Computed values

## Si/a-AlO₀.₆N₀.₆ interface
dielectric-dependent PBE0 results
remark: a learned potential made the glass; this method failed its lab check
computed electronic band gap of the insulating layer: 4.698 eV

## GaN/a-Si₀.₆Zr₀.₄O₁.₇₁N₀.₁₉ interface
dielectric-dependent PBE0 results
remark: a learned potential made the glass
computed electronic band gap of the insulating layer: 6.633 eV

## Ge/a-Hf₀.₈P₀.₂O₂.₁ interface
dielectric-dependent PBE0 results
remark: a learned potential made the glass; this method failed its lab check
computed electronic band gap of the insulating layer: 6.957 eV

## amorphous Al0.9Ge0.1O1.55 on GaN
dielectric-dependent PBE0 results
remark: a learned potential made the glass
computed electronic band gap of the insulating layer: 7.009 eV

## Si/a-Ta₀.₉Ge₀.₁O₂.₄₅ interface
dielectric-dependent PBE0 results
remark: a learned potential made the glass; this method failed its lab check
computed electronic band gap of the insulating layer: 5.770 eV

## GaP/a-Ta₀.₉Zr₀.₁O₂.₄₅ interface
dielectric-dependent PBE0 results
remark: a learned potential made the glass; this method failed its lab check
computed electronic band gap of the insulating layer: 5.624 eV

## GaN/a-Hf₀.₉Sc₀.₁O₁.₆₇N₀.₁₉ interface
dielectric-dependent PBE0 results
remark: a learned potential made the glass
computed electronic band gap of the insulating layer: 5.246 eV

## In₂AsP/a-Y₀.₇Nb₀.₃O₁.₈ interface
dielectric-dependent PBE0 results
remark: a learned potential made the glass; this method failed its lab check
computed electronic band gap of the insulating layer: 5.417 eV